DFT results

delta-Al3FeSi2 in Pbcn, orthorhombic, Al 2p photoelectron line, reference: aluminium, in space group 225 by r2SCAN → binding energy relative to the Fermi level 72.41 eV, core-level shift -0.29 eV, initial-state component of the XPS chemical shift -0.50 eV, final-state contribution to the core-level shift 0.21 eV
AlGaSb2 in I-42d, tetragonal by r2SCAN+rVV10 → average phonon frequency of the Ga atoms 163 cm⁻¹, average phonon frequency of the Al atoms 280 cm⁻¹, average phonon frequency of the Sb atoms 126 cm⁻¹
Li2BaSiO4 in P63cm by r2SCAN → vibrational Helmholtz free energy at 50 K 78 meV per atom, vibrational Helmholtz free energy at 100 K 76 meV per atom, vibrational Helmholtz free energy at 200 K 67 meV per atom, vibrational Helmholtz free energy at 298 K 51 meV per atom, vibrational Helmholtz free energy at 600 K -31 meV per atom, vibrational Helmholtz free energy at 1000 K -193 meV per atom
AgOF2 in C2, monoclinic by r2SCAN+rVV10 → first moment of the normalized phonon density of states 258 cm⁻¹, first-moment Debye temperature 494 K, width of the widest forbidden frequency range between phonon bands 1140 cm⁻¹, zero-point energy correction 47.9 meV per atom, specific heat cv at 298 K 0.534 J/g·K
AgPtSbO6 in P-31c by r2SCAN (remark: without LO-TO splitting) → maximum zone-center phonon frequency (no LO-TO splitting) 633 cm⁻¹
FeBi12O20 in I222, orthorhombic by r2SCAN+U and HSE06 (remark: signs depend on the cell's orientation) → piezoelectric constant e14 -1.62 C m⁻², piezoelectric constant e25 -1.24 C m⁻², piezoelectric constant e36 -1.19 C m⁻²
chalcopyrite GaInSb2 by r2SCAN+rVV10 → mean on-site interatomic force constant (IFC) for In 115 N/m, mean on-site interatomic force constant (IFC) for Ga 123 N/m, mean on-site interatomic force constant (IFC) for Sb 142 N/m
LaIr2Si2 in I4/mmm by r2SCAN → mean linear CTE at room temperature 7.5 ppm/°C, average linear CTE (300–1000 K) 7.9 ppm/°C, fully quasi-harmonic thermal expansion coefficient at room temperature 7.9 ppm/°C, electronic component αe of the coefficient of thermal expansion -0.1 ppm/°C, thermodynamic Gruneisen parameter (300 K) 1.53, thermal pressure coefficient γV at room temperature 3.3 MPa/K
Sr3Ga3Ge2NbO14 in P321, holes by HSE06 + spin-orbit coupling → highest power factor normalised by the relaxation time at room temperature 13 ×10¹⁰ W/(m K² s), highest power factor normalised by the relaxation time at 600 K 14 ×10¹⁰ W/(m K² s), highest power factor normalised by the relaxation time at 900 K 14 ×10¹⁰ W/(m K² s)
struvite-type TlMgAsO4·6H2O by r2SCAN → powder d_eff 1.10 pm/V, maximum SHG coefficient d for parallel pump and harmonic polarizations 2.04 pm/V, Miller's delta 0.255 pm/V
PdBaNaH3 in P6_3/mmc, hexagonal by r2SCAN → highest lattice vibrational frequency 1564 cm⁻¹, first moment of the normalized phonon density of states 439 cm⁻¹, first-moment Debye temperature 843 K, width of the widest forbidden frequency range between phonon bands 718 cm⁻¹, zero-point energy correction 81.7 meV per atom, specific heat cv at 298 K 0.404 J/g·K
SiO2 in C222_1, orthorhombic by r2SCAN (remark: signs depend on the cell's orientation) → piezoelectric charge constant (d14) -0.3 pC/N, piezoelectric charge constant (d25) -4.8 pC/N, piezoelectric charge constant (d36) 1.6 pC/N